Simulation summary

Formula, Symmetry, Functional, Cell volume per atom [A^3/atom]
cubic Na2CsAs, Fm-3m, SOGGA, 27.8